DFT results

Task: estimate the r2SCAN result for orthorhombic intermetallic Mo₁₆TcNi₃₁ (Fmm2) (spin-restricted).
Answer: formation energy -0.03 eV per atom

Q: What does r2SCAN give for La2MoN3 (Immm)?
A: The formation energy is -1.27 eV per atom.